formula	space group	case	method	result
CuAu-type In$_{0.5}$Ga$_{0.5}$P	-	+1% (001) biaxial strain	MACE-MPA-0 (machine-learned potential)	total energy per atom referenced to zero strain 1.499 meV atom⁻¹; average in-plane stress (tensile positive) 0.997 GPa
Mg2Si	Fm-3m	+1.2% uniaxial strain along [111]	PET-OMat-S (machine-learned potential)	total energy per atom referenced to zero strain 1.027 meV atom⁻¹; longitudinal stress in uniaxial tension (+) or compression (−) 1.261 GPa
Ge$_5$Si	P3m1	+2.25% (11$\bar{2}$0) biaxial strain	PBEsol	total energy per atom referenced to zero strain 11.04 meV atom⁻¹; average in-plane stress (tensile positive) 3.352 GPa
stishovite (SiO$_2$)	-	+2% [100] uniaxial strain, lateral dimensions fixed	RPBE+D3	total energy per atom referenced to zero strain 3.429 meV atom⁻¹; longitudinal stress in uniaxial tension (+) or compression (−) 7.429 GPa
zincblende ZnS	-	+1.5% [001] uniaxial strain	PET-OMat-S (machine-learned potential)	total energy per atom referenced to zero strain 0.904 meV atom⁻¹; longitudinal stress in uniaxial tension (+) or compression (−) 0.935 GPa
cubic BAs	F-43m	+3.6% uniaxial strain along [111]	PBEsol	total energy per atom referenced to zero strain 17.08 meV atom⁻¹; longitudinal stress in uniaxial tension (+) or compression (−) 10.93 GPa
Li3Sb	Fm-3m	+0.5% uniaxial strain along [111]	vdW-DF-cx	total energy per atom referenced to zero strain 0.123 meV atom⁻¹; longitudinal stress in uniaxial tension (+) or compression (−) 0.449 GPa
layered LiCoO2	-	+2.4% biaxial strain in the (0001) plane, other dimensions held	PET-OMat-S (machine-learned potential)	total energy per atom referenced to zero strain 11.90 meV atom⁻¹; average in-plane stress (tensile positive) 9.389 GPa
zinc-blende SiGe	F-43m	+1% biaxial strain in the (001) plane, other dimensions held	PET-OMat-S (machine-learned potential)	total energy per atom referenced to zero strain 2.183 meV atom⁻¹; average in-plane stress (tensile positive) 1.600 GPa
AlN	-	-0.75% [11$\bar{2}$0] uniaxial strain	PBE+D3	total energy per atom referenced to zero strain 0.610 meV atom⁻¹; longitudinal stress in uniaxial tension (+) or compression (−) -2.506 GPa
zincblende BeTe	-	+1.6% (001) biaxial strain, out-of-plane dimension fixed	GFN1-xTB (tight binding)	total energy per atom referenced to zero strain 6.773 meV atom⁻¹; average in-plane stress (tensile positive) 3.051 GPa
AlBP$_2$	P3m1	+3% [1$\bar{1}$00] uniaxial strain, lateral dimensions fixed	PET-OMat-S (machine-learned potential)	total energy per atom referenced to zero strain 8.096 meV atom⁻¹; longitudinal stress in uniaxial tension (+) or compression (−) 5.230 GPa
B1 MgS	-	+2% [001] uniaxial strain	r²SCAN	total energy per atom referenced to zero strain 2.668 meV atom⁻¹; longitudinal stress in uniaxial tension (+) or compression (−) 2.362 GPa
cubic SrF$_2$	-	-2.4% (001) biaxial strain	PET-OMat-S (machine-learned potential)	total energy per atom referenced to zero strain 7.911 meV atom⁻¹; average in-plane stress (tensile positive) -3.226 GPa
zincblende SiC	-	+2% [110] uniaxial strain	PET-MAD-S 1.6 (machine-learned potential)	total energy per atom referenced to zero strain 5.139 meV atom⁻¹; longitudinal stress in uniaxial tension (+) or compression (−) 7.988 GPa
ScAuGe	P63mc	-4.5% biaxial strain in the (0001) plane	PET-OMat-S (machine-learned potential)	total energy per atom referenced to zero strain 64.93 meV atom⁻¹; average in-plane stress (tensile positive) -12.43 GPa